Simulation summary

Within rev-vdW-DF2, Al-terminated Ni2Al3(10-11) with an adlayer of H atoms (1.21 nm² cell) is found to have an electron work function at a surface coverage of 12.4 nm⁻² of 4.40 eV and a layer-averaged Bader charge of the adsorbates at a surface density of 12.4 nm⁻² of -0.81 e.
A free-standing 1.18 nm diameter [2-1-10] nanowire of TaSi2 (space group P6222) (36 atoms per repeat, as Ta12Si24) was studied in r²SCAN (remark: this method missed its lab check on elements' work functions; partly reconstructed from the ideal cut; magnetic here, unlike the bulk, perhaps spuriously), where its workfunction ϕ equals 4.39 eV.
Within PBEsol on rescaled r2SCAN geometries, a freestanding 1.16 nm (110) film of Al2Sc (space group No. 227) (9 atomic layers, both faces Al-terminated) (remark: this method missed its lab check on elements' work functions) is found to have a workfunction ϕ of 4.37 eV.
Within rev-vdW-DF2//r2SCAN+rVV10, initially bare CoSi2(111), ending in a Si-Co-Si trilayer, after adsorbing 16.4 S per nm² (1.10 nm² cell) (remark: a rebuilt layer, which a real surface needn't reach) is found to have an electronic work function of 5.38 eV and a change in work function from the unmodified surface of 0.08 eV.